DFT results

Q: What does LDA give for AgCuHPS4 (P1, no. 1) (remark: doubtful: it includes the strain energy of another functional's geometry)?
A: The energy of mixing from Ag2HPS4 and Cu2HPS4 in the P1 structure is -8.138 meV/atom.